compound  symmetry  system  functional  remark  isotropic ²⁹Si hyperfine parameter A_iso [MHz]  anisotropic part b of the silicon-29 hyperfine interaction (where A∥ = a + 2b) [MHz]
beta-Si3N4  -  Si-site vacancy (V_Si), charge -3, spin 1/2, about Cs symmetry, nucleus: Si with 4 N at 1.65 to 1.78 Å, part of the defect, 1.65 Å from the atom with the most spin  PBEsol on HSE06 geometries  the isotropic part lacks core polarization  22.1  -1.94
Si  -  Ge–Co complex (Ge_Si–Co_i), charge +1, spin 1, about C2v symmetry, nucleus: Si with 4 Si at 2.35 to 2.36 Å, 4.52 Å from the atom with the most spin, mean of 4 alike  DD-PBE0 on HSE06 geometries  the isotropic part lacks core polarization  -3.78  -0.76
4H-SiC  P63mc  B on C's site next to N on C's site, 4H polytype, charge +1, spin 1/2, on the hexagonal site of C and the quasi-cubic site of C, about C1 symmetry, nucleus: Si with 3 C at 1.87 to 1.90 Å and 1 B at 2.00 Å, 2.0 Å from the atom with the most spin  PBEsol on HSE06 geometries  the isotropic part lacks core polarization  -24.7  -14.6
quartz (SiO2)  #154  B-for-Si substitution (B_Si), charge +1, spin 1, about C2 symmetry, nucleus: Si with 4 O at 1.60 to 1.63 Å, 3.87 Å from the atom with the most spin, mean of 2 alike  r2SCAN on HSE06 geometries  a lower, rearranged state exists; HSE06, which gave the structure, may spread the hole too far; the isotropic part lacks core polarization  1.86  -0.14